Within DFT (PBEsol), Co2CuIn2 (space group I4/mmm) (+2.4% uniaxial strain along [100]) is found to have a lattice parameter c of 16.18 Å, a volumetric mass density of 9.340 g/cm³, an average distance from each atom to its closest neighbor of 2.609 Å, a smallest first-neighbour distance of cobalt of 2.434 Å, a distance from cobalt to the furthest atom in its first coordination sphere of 3.054 Å and an average transverse strain of -1.111 %.